Calculated properties

When the gas-phase protolysis Ti(N(CH3)2)3Cp + HI → Ti(N(CH3)2)3I + CpH is calculated with transition-state theory with Eckart tunneling on ωB97M-V//ωB97X-D3(BJ) (remark: this method missed its lab check on rates; a far lower saddle may exist), the common logarithm of the limiting high-pressure reaction probability per collision at 100 °C is -18.9, the common logarithm of the limiting high-pressure reaction probability per collision at 200 °C is -15.9, the common logarithm of the limiting high-pressure reaction probability per collision at 300 °C is -13.9 and the common logarithm of the limiting high-pressure reaction probability per collision at 400 °C is -12.6.
We ran binary-encounter-Bethe (BEB) theory on G0W0 levels//ωB97X-D3(BJ) on gaseous MgH(iPr) (name: hydrido(isopropyl)magnesium) (remark: not checked against measurements) and found that its electron-impact TICS at 70 eV is 13.1 Å², its electron-impact TICS at 100 eV is 12.3 Å², its electron-impact TICS at 200 eV is 9.27 Å², its electron-impact TICS at 500 eV is 5.24 Å² and its electron-impact TICS at 1000 eV is 3.13 Å².
We ran r2SCAN with HSE06 band edges on Cd on In's site in InAlP2 in P-4m2 (remark: may be too deep; only probably shallow; this method missed its lab check) and found that its charge-state transition level (−1/0) referenced to the VBM is 0.14 eV and its charge-state transition level (−1/0) under the CBM is 2.12 eV.
We ran harmonic transition-state theory on r2SCAN+rVV10//rev-vdW-DF2 on the reaction Rh(cod)(Cp)* → Rh(Cp)* + cod* on Rh(211) precovered with 1.1 (Cp) per nm² (1.78 nm² cell, cod: 1,5-cyclooctadiene) (remark: the same calculation in rev-vdW-DF2 missed its lab check on clean surfaces' barriers; DFT didn't follow the whole path; the slab's lower magnetic state isn't used; may be too fast, as any rise to the separated fragments isn't counted) and found that its log₁₀ of the reaction probability per gas-surface collision at 300 °C, without blocking by the layer is 0.0.
When the band of the rock of CH2 bonded to C and Ru (mixed with the rock of CH3 bonded to C; twist of CH2 bonded to C and Ru; one mode per cell) at the reacting site after the step Ru(dmbd)(CO)3 → Ru(dmbd)(CO)2* + CO (dmbd = 2,3-dimethylbutadiene) on β-Si3N4(0001) with 6.0 NH2/nm² and 6.0 NH/nm² (lateral cell size 1.5 nm²) is calculated with DFT-PBEsol (remark: such values missed their lab check in r2SCAN+rVV10; the product may have lower forms), the harm. freq. is 1159 cm-1.
When a substitutional Hf dopant in bcc elemental iron in Im-3m is calculated with RPBE (remark: this method missed its lab check), the hydrostatic strain-induced shift in formation energy at ΔV/V = -1.5% is 173 meV, the hydrostatic strain-induced shift in formation energy at ΔV/V = +1.5% is -166 meV, the formation energy relative to the unstrained crystal at -2% biaxial strain in the (110) plane is 283 meV, the formation energy relative to the unstrained crystal at +2% biaxial strain in the (110) plane is -227 meV, the ΔE_f at -1% strain under uniaxial stress along [100] is 35 meV and the ΔE_f at +1% strain under uniaxial stress along [100] is -33 meV.
When a single H trapped at an O vacancy in amorphous In–Al–O with an In:Al cation ratio of 2:1 (mean value over the sites) is calculated with hybrid DFT (HSE06) (remark: a learned potential made the glass; not checked against measurements; the RPA puts such levels lower in energy; some of its traps are shallow in r2SCAN, and may ionise in a larger cell; at some sites another trap is over 1 eV lower), the charge-state transition level (−1/+1) under the CBM is -0.66 eV and the E_c − E(+1/-1), both charge states taken after any downhill hop is -0.77 eV.
We ran r2SCAN+rVV10 on free-standing 2H-MoSe2 monolayer with Bi at the Mo site (remark: such values missed their lab check) and found that its charge-state transition level (−2/−1) referenced to the VBM is 1.92 eV, its charge-state transition level (−2/−1) under the CBM is -0.35 eV and its ε(-1/-2) − E_vac is -3.66 eV.